We ran r²SCAN on the V_N + 2H defect close to the interface of SiO₂ on the polar faces of GaN (Ga-face GaN(0001)/SiO₂, interface no. 1, 1.3 Å on the GaN side) (remark: one site in one model; a metastable level in HSE06; the same calculation in HSE06 missed its lab check) and found that its transition level above valence band of GaN (0/-1) is 1.74 eV.

We ran HISS on an N vacancy near the interface of Si3N4 on the polar faces of GaN (1.4 Å into the GaN from interface 1, the Ga face, (0001), of GaN against Si3N4) (remark: one site in one model; the same calculation in HSE06 missed its lab check) and found that its transition level above valence band of GaN (+3/+1) is 0.86 eV and its transition level above valence band of GaN (+1/0) is 3.54 eV.

When a V_O–H complex near the Al₂O₃/GaN(0001) interface (N-face (0001̄) GaN/a-Al₂O₃ interface 2, 1.1 Å into the Al₂O₃) is calculated with TASK (remark: one site in one model; one charge is only metastable; the passivant doesn't stay bonded at the defect; the defect moves or rebonds away from this site; includes a wider rearrangement of the stack; its depth differs with its charge; the same calculation in HSE06 missed its lab check), the transition level above valence band of GaN (+3/+2) is 3.60 eV.

We ran HISS on O_i near the HfO₂/GaN(0001) interface (1.0 Å into the amorphous HfO2 from interface 1, the Ga face, (0001), of GaN against HfO2, bonded to 2 Ga + 1 N at charge +2, bonded to 1 Ga + 2 Hf at charge -2) (remark: one site in one model; includes a wider rearrangement of the stack; the defect moves or rebonds away from this site; not converged with the cell's size; the same calculation in HSE06 missed its lab check) and found that its transition level above valence band of GaN (0/-2) is 1.27 eV.